Simulation summary

| Crystal | Symmetry | Case | Functional | Remark | Result |
|---|---|---|---|---|---|
| gas-phase reaction AlCl3(C2H4) → AlCl3 + C2H4 | - | - | a collision-limit estimate on PBE0-D3(BJ) | not checked against measurements | log10 of an upper bound on the high-pressure rate constant in s⁻¹ (200 °C) 10.4; log10 of an upper bound on the high-pressure rate constant in s⁻¹ (300 °C) 11.5; log10 of an upper bound on the high-pressure rate constant in s⁻¹ (400 °C) 12.2 |
| OH- and H-passivated Si(100)-(2×1) with one of each on every dimer and the OH groups lined up on a single side of the row | - | bis(ethylcyclopentadienyl)ruthenium adsorbed on a full inhibitor layer of (dimethylamino)trimethylsilane (bound by SiMe3(NMe2) + H* → SiC3H9* + C2H7N; 3.4 per nm²), less one molecule per cell,, 1.18 nm² cell | transition-state theory on rev-vdW-DF2//r²SCAN+rVV10 | not checked against measurements; with estimated vibrations | Arrhenius activation energy of molecular desorption (250 °C) 0.77 eV; log10 of the rate constant of molecular desorption in s⁻¹ (150 °C) 9.1; log10 of the rate constant of molecular desorption in s⁻¹ (250 °C) 10.9; log10 of the rate constant of molecular desorption in s⁻¹ (350 °C) 12.0 |
| ReBr⁻ formation by electron attachment to gas-phase ReOBr with loss of a neutral oxygen atom | - | - | CCSD(T)//ωB97X-D3(BJ) | not checked against measurements; some of this molecule's thresholds have a large triples correction; includes a large, rough spin-orbit shift | thermochemical threshold energy at 0 K 4.73 eV |
| low-density a-InGaZnO4 (ρ = 4.75 g/cm³) | - | O atom (bonded to 2 In and 1 Zn at 1.90 to 2.14 Å), defect-free, quenched sample 1 | HSE06 on r²SCAN geometries | such values missed their lab check; a learned potential made the glass | quadrupole coupling C_Q of ¹⁷O 5.09 MHz |
| the 180° domain wall on (010) in polar orthorhombic (Pca21) HfO2 | - | with the tetragonal pattern reversed and the polar layers in register, which is locally Pbca, at +1% biaxial strain across the polar axis | HSE06 on r²SCAN+rVV10 geometries | not checked against measurements | wall energy 5.9 mJ/m²; barrier for the whole wall to move one step (with oxygen staying in its cation tetrahedron) 595.8 mJ/m² |
| amorphous HfSiO4 network | - | reaction Hf-O + H2 → Hf-H + H-O of one molecule with one Hf-O bond, at one 2.07 Å bond picked as typical, with the attacked Hf bonded to 6 O, and the leaving O to 1 Si and 2 Hf at angles of 100° and 141° to the bond, in the product | r²SCAN+rVV10 | a learned potential made the glass; other bonds change too; the attacked bond doesn't fully break | distance from the attacked Hf to the leaving O 2.20 Å; distance from the attacked Hf to the molecule's attacking H 1.98 Å; distance from the molecule's attacking H to the transferred H 3.24 Å; distance from the leaving O to the transferred H 0.98 Å |
| Zr(SiH3)3 + SiH3 dissociation channel of the isolated Zr(SiH3)4 molecule | - | - | PBE0-D3(BJ)//ωB97X-D3(BJ) | not checked against measurements | bond dissociation energy at 0 K 2.28 eV |
| organosilicate glass (SiCOH) with 25% of the bridging O atoms replaced by CH2 (Si32C16O48H32 supercell) | - | one NO molecule | r²SCAN on r²SCAN+rVV10 geometries | not checked against measurements; the glass is a bond-switching model; the search can miss sites where the gas takes an electron or reacts; in some cells a lower site may be missing | barrier to diffusion (highest point of the easiest path through the glass, relative to the lowest site, median over 5 cells) 0.68 eV |
| AlH2(AsH3) + H⁺ dissociation channel of isolated AlH3(AsH3)⁺ | - | - | ωB97M-V//ωB97X-D3(BJ) | not checked against measurements | dissociation energy at 0 K 7.99 eV |
| etch reaction in which H3PO4 in water breaks the Zn-O bond of Zn(OH)(H2O)2-OSn(OH)3 (a cluster mimicking IGZO, ITO or another oxide of In, Ga, Zn or Sn) | - | 3 further explicit waters, etchant at 1 mol/L, a path on which the metal first binds the new group | LC-ωPBE-D3(BJ)/SMD//B3LYP-D4 | this method missed its lab check; includes the metal's uptake of water; the metal may hold too few waters; forms with a further bridge, which can be much lower, were left out | Gibbs energy of the reactant complex relative to the separated reactants (25 °C) -116.4 kJ/mol; Gibbs energy of the first transition state relative to the separated reactants (Zn-O forms, 25 °C) -105.1 kJ/mol; Gibbs energy of the intermediate relative to the separated reactants (with the bond whole and a new group other than water on the metal, 25 °C) -114.9 kJ/mol; Gibbs energy of the second transition state relative to the separated reactants (Zn-O breaks, 25 °C) -105.5 kJ/mol; Gibbs energy of the product complex relative to the separated reactants (25 °C) -113.0 kJ/mol |
| 4H-SiC (P63mc) with Ge on 0.781% of the Si sites (3.8×10²⁰ cm⁻³) | - | periodic array of neutral dopants, site beside 4 C (hexagonal), at the undoped r2SCAN lattice, site symmetry 3m, no spin-orbit coupling | r2SCAN | not checked against measurements; another form is close in energy, and other methods may prefer it | band velocity relative to the undoped band's (corrected for the array's band folding, conduction band, at the level that one electron per dopant would reach) 0.99; spectral weight kept by the unfolded band (conduction band, at the level that one electron per dopant would reach) 99 %; share of the band on Ge (conduction band, at the level that one electron per dopant would reach) 0.4 %; share of the band on the replaced atom before doping (conduction band, at the level that one electron per dopant would reach) 0.6 % |
| gas-phase reaction AuCl(N2) → AuCl + N2 | - | - | PBE0-D3(BJ) | - | Au-N distance to the leaving ligand in the reactant 1.949 Å; total Wiberg-Mayer bond order to the leaving ligand 0.46; relaxed force constant of the bond that breaks 213 N/m; Bader charge on the leaving ligand in the reactant -0.02 e; electronic dissociation energy to unrelaxed fragments 121 kJ/mol |
| first intermediate in the aqueous cleavage of the Si-N bond of SiF3-N(SiH3)2 (a cluster model of silicon nitride) by two HF | - | 3 further explicit waters, etchant at 1 mol/L, its parts already together, associative path; at this point: adduct | B3LYP-D4/C-PCM | - | Si-N distance (bond to the leaving group) 1.729 Å |
| gas-phase dissociative electron attachment e⁻ + AcOtBu → tBu + OAc⁻ | - | parent molecule: tert-butyl acetate | ωB97M-V//ωB97X-D3(BJ) | not checked against measurements | thermochemical threshold energy at 0 K 0.57 eV |
| clean Ge(001)-(2×1) | - | reaction GaCl3(g) → GaCl2* + Cl* (dissociative adsorption; the two halves go to opposite ends of two neighbouring dimers) at whichever two nearby dimer atoms give the lowest path (bare Ge and bare Ge), 2.56 nm² cell | transition-state theory on rev-vdW-DF2//r²SCAN+rVV10 | r2SCAN+rVV10 missed its lab check on barriers; a higher saddle may lie on the way; a lower path may exist | log10 of the rate constant of crossing the barrier in s⁻¹ (from the adsorbed state, 300 °C) 8.3; log10 of the rate constant of crossing the barrier in s⁻¹ (from the adsorbed state, 400 °C) 8.9; log10 of the rate constant of crossing the barrier in s⁻¹ (from the adsorbed state, 500 °C) 9.3 |
| a-Si:H with 10 at.% H (H12Si108 model) | - | reaction Si-Si + HF → Si-F + H-Si of one molecule with one Si-Si bond, at one 2.37 Å bond picked as typical, with the attacked Si bonded to 4 Si, and the leaving Si to 4 Si at angles of 90°, 96° and 116° to the bond | PBE0-D3(BJ) on r²SCAN+rVV10 geometries | a learned potential made the glass | computed gap of the cell at Γ (before the molecule comes) 2.33 eV; computed gap of the cell at Γ (with the molecule beside it, before it reacts) 2.30 eV; computed gap of the cell at Γ (in the product) 2.33 eV |
| amorphous In-Ga-Zn oxide (In:Ga:Zn = 1:3:6) | - | O atom (bonded to 1 In, 1 Ga and 1 Zn; to 1 In, 1 Ga and 2 Zn without the defect; 3.86 Å from the defect) at interstitial H (charge -1; as a hydroxyl; nearest metals Zn at 2.4 Å, Zn at 2.5 Å, Zn at 2.6 Å, Ga at 2.6 Å and Zn at 3.0 Å) | HSE06 on r²SCAN geometries | such values missed their lab check; a learned potential made the glass; metals trap two of the electrons, and in HSE06 such forms are almost never as stable as charge +1; includes a lasting rearrangement of the glass | quadrupole coupling C_Q of ¹⁷O -3.88 MHz |
| ZnS | F-43m | slip by 1/2[1-10] on (111), in the shuffle set, with 10×10²⁰ free holes per cm³ | PBEsol on r²SCAN geometries | not checked against measurements | unstable stacking fault energy (also relaxed sideways) 809 mJ/m² |
| amorphous In-Ga-Zn-O (In:Ga:Zn = 2:1:3) | - | O atom (bonded to 1 In and 3 Zn; 2.84 Å from the defect) at an O vacancy holding one H (charge +1; as H on metal; the missing O was bonded to 2 In and 1 Zn; nearest metals Zn at 1.8 Å, In at 2.0 Å, In at 2.3 Å, In at 3.3 Å and Zn at 3.5 Å) | HSE06 on r²SCAN geometries | such values missed their lab check; a learned potential made the glass | quadrupole coupling C_Q of ¹⁷O -2.14 MHz |
| amorphous Ga-Zn-O with Ga:Zn = 1:2 | - | O vacancy holding one H (charge 0; as H on metal; the missing O was bonded to 1 Ga and 2 Zn; nearest metals Ga at 1.8 Å, Zn at 1.9 Å, Zn at 2.1 Å, Zn at 3.0 Å and Ga at 3.4 Å) | HSE06 on r²SCAN geometries | not checked against measurements; a learned potential made the glass; this form is never the stable one in HSE06 | standard deviation of the whole ESR pattern from In, Ga and H hyperfine splittings 1.6 mT; standard deviation of the whole ESR pattern from In, Ga and H hyperfine splittings (without the nucleus that adds most) 1.2 mT; participation ratio of the spin (as a share of a cell of about 160 atoms) 0.036 |
| AlMe2Cl adsorbed on α-cristobalite SiO2(101) with 4.9 NH2 per nm² | - | coverage 0.61 per nm², intact | r²SCAN+rVV10 | the surface is metastable, as it has a lower form | deformation energy of the surface 0.36 eV; deformation energy of the adsorbate 0.43 eV; interaction energy of the deformed adsorbate and surface -2.59 eV; nonlocal dispersion term of the adsorption energy -0.28 eV |
| triclinic ordered Hf0.5Zr0.5O2 | No. 2 | B_Zr, an ordered alloy | DD-RSH-CAM | this method missed its lab check | highest stable charge 3 e; lowest stable charge -1 e |
| reaction Ru(cyclo[C(CHCH3)CHCHCHCH])* → Ru* + cyclo[C(CHCH3)CHCHCHCH]* on Al-terminated RuAl(100) precovered with 7.4 Al per nm² | - | 1.07 nm² cell | harmonic transition-state theory on RPBE//rev-vdW-DF2 | a lower path, on which other bonds change too, may exist; only an estimate, as no saddle converged | log10 of the forward rate constant in s⁻¹ (200 °C) -7.0; log10 of the forward rate constant in s⁻¹ (300 °C) -3.4; log10 of the forward rate constant in s⁻¹ (400 °C) -0.9 |
| cleavage of the Si–N bond by H3PO4 in water for the Si(NH2)3-N(CH3)SiH3 cluster model of SiCN | - | 3 further explicit waters, etchant at 1 mol/L, an alternative to the lowest path found, associative path | r²SCAN-D4/SMD//B3LYP-D4 | this method missed its lab check; ωB97M-V's Si-N barriers are far below those from measured etch rates | Gibbs energy barrier at 25 °C (largest rise from the reactants or any minimum reached first) 29.0 kJ/mol |